With at 0 K, r²SCAN, we obtain for BeCdS2 (Pna2_1) a largest component of the clamped Pockels tensor of 1.77 pm/V, a max. n³r^S/ε (ε parallel to the field) of 2.44 pm/V and a maximum clamped electro-optic figure of merit n³r of 22.2 pm/V.
With at 0 K, r²SCAN, we obtain for MgNa2GeO4 (Pc) a largest component of the clamped Pockels tensor of 1.20 pm/V, a max. n³r^S/ε (ε parallel to the field) of 0.85 pm/V and a maximum clamped electro-optic figure of merit n³r of 5.0 pm/V.
With at 0 K, r²SCAN, we obtain for AlAg2BS4 (I-4) a largest component of the clamped Pockels tensor of 1.89 pm/V, a clamped n³r/ε in the optimal direction (ε parallel to the applied field) of 3.31 pm/V and a maximum n³r (clamped) of 28.0 pm/V.
Calculations on Al2SiTe (I-42d) with at 0 K, r²SCAN+rVV10 yield a largest component of the clamped Pockels tensor of 2.66 pm/V, a maximum n³r (clamped) of 80.2 pm/V and a clamped n³r/ε in the optimal direction (ε parallel to the applied field) of 6.76 pm/V.
Calculations on MgCdZn2S4 (Pc) with at 0 K, r²SCAN yield a largest component of the clamped Pockels tensor of 1.63 pm/V, a max. n³r^S/ε (ε parallel to the field) of 2.15 pm/V and a maximum clamped electro-optic figure of merit n³r of 18.0 pm/V.
Calculations on PtGeSe (Pca2_1) with at 0 K, r²SCAN+rVV10 yield a largest component of the clamped Pockels tensor of 0.94 pm/V, a maximum n³r (clamped) of 76.5 pm/V and a clamped n³r/ε in the optimal direction (ε parallel to the applied field) of 3.05 pm/V.
Calculations on Zn2CdMgTe4 (I-42m) with at 0 K, r²SCAN yield a largest component of the clamped Pockels tensor of 4.44 pm/V, a max. n³r^S/ε (ε parallel to the field) of 8.30 pm/V and a maximum clamped electro-optic figure of merit n³r of 80.9 pm/V.
With at 0 K, r²SCAN+rVV10, we obtain for Zn2Si2As3P (C2) a largest component of the clamped Pockels tensor of 2.82 pm/V, a maximum clamped electro-optic figure of merit n³r of 96.8 pm/V and a max. n³r^S/ε (ε parallel to the field) of 7.95 pm/V.
With at 0 K, r²SCAN+rVV10, we obtain for TlAsO2 (Pca21) a largest component of the clamped Pockels tensor of 0.80 pm/V, a maximum n³r (clamped) of 9.2 pm/V and a clamped n³r/ε in the optimal direction (ε parallel to the applied field) of 0.44 pm/V.
Calculations on SnScNaO4 (Pmc2_1) with at 0 K, r²SCAN+rVV10 yield a largest component of the clamped Pockels tensor of 2.18 pm/V, a maximum n³r (clamped) of 14.7 pm/V and a clamped n³r/ε in the optimal direction (ε parallel to the applied field) of 1.26 pm/V.